HSE06 on r²SCAN+rVV10 geometries run on 7-layer stack of H-MoTe2 in AbA BcB CaC AbA BcB CaC AbA stacking, atomic planes listed from the bottom, A/B/C for anions and a/b/c for cations (remark: not checked against measurements) finished: layer 4 contribution to the CBM (layers counted from the bottom) = 8 %, layer 5 contribution to the CBM (layers counted from the bottom) = 2 %, layer 6 contribution to the CBM (layers counted from the bottom) = 0.00 %, layer 7 contribution to the CBM (layers counted from the bottom) = 0.00 %